According to DFT (r2SCAN), Rh2PdSn4 (R-3m, #166) has an Im ε_inter at ħω = 0.5 eV of 50, an Im ε_inter at ħω = 0.75 eV of 44, an Im ε_inter at ħω = 1 eV of 24, an Im ε_inter at ħω = 1.25 eV of 16, an Im ε_inter at ħω = 1.5 eV of 14 and an Im ε_inter at ħω = 2 eV of 13.
At the DFT (r2SCAN) level, BaNbS3 (Pm-3m, #221) shows an Im ε_inter at ħω = 0.5 eV of 1.5, an Im ε_inter at ħω = 0.75 eV of 0.40, an Im ε_inter at ħω = 1 eV of 0.23, an Im ε_inter at ħω = 1.25 eV of 0.25, an Im ε_inter at ħω = 1.5 eV of 0.43 and an Im ε_inter at ħω = 2 eV of 2.2.
At the DFT (r2SCAN) level, Ba2AuZn3Ga4 (P-4m2, #115) shows an Im ε_inter at ħω = 0.5 eV of 55, an Im ε_inter at ħω = 0.75 eV of 28, an Im ε_inter at ħω = 1 eV of 25, an Im ε_inter at ħω = 1.25 eV of 27, an Im ε_inter at ħω = 1.5 eV of 24 and an Im ε_inter at ħω = 2 eV of 15.
At the DFT (r2SCAN) level, Sc2Ir5GaB2 (P4/mbm, #127) shows an Im ε_inter at ħω = 0.5 eV of 24, an Im ε_inter at ħω = 0.75 eV of 17, an Im ε_inter at ħω = 1 eV of 16, an Im ε_inter at ħω = 1.25 eV of 20, an Im ε_inter at ħω = 1.5 eV of 19 and an Im ε_inter at ħω = 2 eV of 19.
According to DFT (r2SCAN), Ca2RhCu3Ge4 (P-4m2, #115) has an Im ε_inter at ħω = 0.5 eV of 56, an Im ε_inter at ħω = 0.75 eV of 40, an Im ε_inter at ħω = 1 eV of 36, an Im ε_inter at ħω = 1.25 eV of 33, an Im ε_inter at ħω = 1.5 eV of 20 and an Im ε_inter at ħω = 2 eV of 9.9.
According to DFT (r2SCAN), ZrNi9Al2 (P4/mmm, #123) has an Im ε_inter at ħω = 3 eV of 15 and an Im ε_inter at ħω = 5 eV of 7.9.
At the DFT (r2SCAN) level, La2Pd9Sn4 (P-3m1, #164) shows an Im ε_inter at ħω = 3 eV of 8.6 and an Im ε_inter at ħω = 5 eV of 6.6.
At the DFT (r2SCAN) level, La3Rh2PdIn3 (P-62m, #189) shows an Im ε_inter at ħω = 3 eV of 12 and an Im ε_inter at ħω = 5 eV of 7.7.
At the DFT (r2SCAN) level, TiRhGa (P63/mmc, #194) shows an Im ε_inter at ħω = 0.5 eV of 67, an Im ε_inter at ħω = 0.75 eV of 82, an Im ε_inter at ħω = 1 eV of 51, an Im ε_inter at ħω = 1.25 eV of 35, an Im ε_inter at ħω = 1.5 eV of 26 and an Im ε_inter at ħω = 2 eV of 22.
According to DFT (r2SCAN), LaNiGa2 (Cmmm) has an Im ε_inter at ħω = 3 eV of 11 and an Im ε_inter at ħω = 5 eV of 8.8.
At the r²SCAN+rVV10 level, Sr4AuBi2 (R-3m, #166) shows an Im ε_inter at ħω = 0.5 eV of 9.2, an Im ε_inter at ħω = 0.75 eV of 12, an Im ε_inter at ħω = 1 eV of 8.9, an Im ε_inter at ħω = 1.25 eV of 3.1, an Im ε_inter at ħω = 1.5 eV of 4.1 and an Im ε_inter at ħω = 2 eV of 6.2.
At the DFT (r2SCAN) level, Y2Au2In3 (C2/m) shows an Im ε_inter at ħω = 3 eV of 12 and an Im ε_inter at ħω = 5 eV of 6.5.
At the DFT (r2SCAN) level, PdPt4Sb2 (P4/mmm, #123) shows an Im ε_inter at ħω = 3 eV of 15 and an Im ε_inter at ħω = 5 eV of 7.7.
At the DFT (r2SCAN) level, Mg2AuAl (P63/mmc) shows an Im ε_inter at ħω = 0.5 eV of 11, an Im ε_inter at ħω = 0.75 eV of 5.4, an Im ε_inter at ħω = 1 eV of 5.1, an Im ε_inter at ħω = 1.25 eV of 7.2, an Im ε_inter at ħω = 1.5 eV of 17 and an Im ε_inter at ħω = 2 eV of 34.
At the DFT (r2SCAN) level, RbLi4Ag3F12 (Im-3, #204) shows an Im ε_inter at ħω = 0.5 eV of 0.00, an Im ε_inter at ħω = 0.75 eV of 0.00, an Im ε_inter at ħω = 1 eV of 0.00, an Im ε_inter at ħω = 1.25 eV of 0.11, an Im ε_inter at ħω = 1.5 eV of 0.03 and an Im ε_inter at ħω = 2 eV of 0.38.
At the DFT (r2SCAN) level, SrNiCuSi (P-6m2) shows an Im ε_inter at ħω = 3 eV of 5.2 and an Im ε_inter at ħω = 5 eV of 4.3.
At the DFT (r2SCAN) level, Ce4AmN5 (I4/mmm, #139) shows an Im ε_inter at ħω = 0.5 eV of 25, an Im ε_inter at ħω = 0.75 eV of 15, an Im ε_inter at ħω = 1 eV of 12, an Im ε_inter at ħω = 1.25 eV of 9.9, an Im ε_inter at ħω = 1.5 eV of 7.0 and an Im ε_inter at ħω = 2 eV of 4.9.
At the DFT (r2SCAN) level, Pd6PtZn (P4/mmm, #123) shows an Im ε_inter at ħω = 3 eV of 11 and an Im ε_inter at ħω = 5 eV of 5.1.
At the DFT (r2SCAN) level, Ta3VFe2 (P4/mmm, #123) shows an Im ε_inter at ħω = 0.5 eV of 71, an Im ε_inter at ħω = 0.75 eV of 64, an Im ε_inter at ħω = 1 eV of 49, an Im ε_inter at ħω = 1.25 eV of 35, an Im ε_inter at ħω = 1.5 eV of 33 and an Im ε_inter at ħω = 2 eV of 32.
According to DFT (r2SCAN), ScIr2Ga3 (Cmcm, #63) has an Im ε_inter at ħω = 0.5 eV of 30, an Im ε_inter at ħω = 0.75 eV of 33, an Im ε_inter at ħω = 1 eV of 39, an Im ε_inter at ħω = 1.25 eV of 29, an Im ε_inter at ħω = 1.5 eV of 20 and an Im ε_inter at ħω = 2 eV of 20.
At the DFT (r2SCAN) level, Tl (Im-3m) shows an Im ε_inter at ħω = 0.5 eV of 21, an Im ε_inter at ħω = 0.75 eV of 22, an Im ε_inter at ħω = 1 eV of 20, an Im ε_inter at ħω = 1.25 eV of 19, an Im ε_inter at ħω = 1.5 eV of 18 and an Im ε_inter at ħω = 2 eV of 17.
According to DFT (r2SCAN), Y2Ga2GeSi (Amm2, #38) has an Im ε_inter at ħω = 3 eV of 21 and an Im ε_inter at ħω = 5 eV of 8.1.
According to DFT (r2SCAN), ZrPdPtZn (I-4m2, #119) has an Im ε_inter at ħω = 0.5 eV of 57, an Im ε_inter at ħω = 0.75 eV of 43, an Im ε_inter at ħω = 1 eV of 34, an Im ε_inter at ħω = 1.25 eV of 30, an Im ε_inter at ħω = 1.5 eV of 28 and an Im ε_inter at ħω = 2 eV of 22.
According to DFT (r2SCAN), Sc3Zn2 (P4/mmm, #123) has an Im ε_inter at ħω = 0.5 eV of 36, an Im ε_inter at ħω = 0.75 eV of 23, an Im ε_inter at ħω = 1 eV of 18, an Im ε_inter at ħω = 1.25 eV of 19, an Im ε_inter at ħω = 1.5 eV of 18 and an Im ε_inter at ħω = 2 eV of 15.
According to DFT (r2SCAN), Ca2Pd6As3 (P-62m, #189) has an Im ε_inter at ħω = 0.5 eV of 38, an Im ε_inter at ħω = 0.75 eV of 40, an Im ε_inter at ħω = 1 eV of 25, an Im ε_inter at ħω = 1.25 eV of 32, an Im ε_inter at ħω = 1.5 eV of 26 and an Im ε_inter at ħω = 2 eV of 17.
At the DFT (r2SCAN) level, Mg9ZnIn2 (P4/mmm, #123) shows an Im ε_inter at ħω = 3 eV of 5.5 and an Im ε_inter at ħω = 5 eV of 0.95.
At the DFT (r2SCAN) level, Sc2H4S (R-3m, #166) shows an Im ε_inter at ħω = 0.5 eV of 6.4, an Im ε_inter at ħω = 0.75 eV of 4.2, an Im ε_inter at ħω = 1 eV of 5.4, an Im ε_inter at ħω = 1.25 eV of 4.7, an Im ε_inter at ħω = 1.5 eV of 4.1 and an Im ε_inter at ħω = 2 eV of 3.4.
According to r²SCAN+rVV10, SrInAs (Pnma, #62) has an Im ε_inter at ħω = 0.5 eV of 10, an Im ε_inter at ħω = 0.75 eV of 6.5, an Im ε_inter at ħω = 1 eV of 5.4, an Im ε_inter at ħω = 1.25 eV of 4.0, an Im ε_inter at ħω = 1.5 eV of 4.1 and an Im ε_inter at ħω = 2 eV of 12.
At the DFT (r2SCAN) level, Sc2Pd2Al (Immm, #71) shows an Im ε_inter at ħω = 0.5 eV of 54, an Im ε_inter at ħω = 0.75 eV of 36, an Im ε_inter at ħω = 1 eV of 26, an Im ε_inter at ħω = 1.25 eV of 21, an Im ε_inter at ħω = 1.5 eV of 19 and an Im ε_inter at ħω = 2 eV of 11.
At the r²SCAN+U level, SnTaV2O8 (Cmmm) shows an Im ε_inter at ħω = 0.5 eV of 2.4, an Im ε_inter at ħω = 0.75 eV of 0.83, an Im ε_inter at ħω = 1 eV of 0.86, an Im ε_inter at ħω = 1.25 eV of 0.59, an Im ε_inter at ħω = 1.5 eV of 0.47 and an Im ε_inter at ħω = 2 eV of 0.61.
At the DFT (r2SCAN) level, Ca2Ni4GaSn3 (P-4m2, #115) shows an Im ε_inter at ħω = 3 eV of 7.6 and an Im ε_inter at ħω = 5 eV of 6.2.
At the DFT (r2SCAN) level, YAu2Ga (P63/mmc, #194) shows an Im ε_inter at ħω = 3 eV of 11 and an Im ε_inter at ħω = 5 eV of 8.2.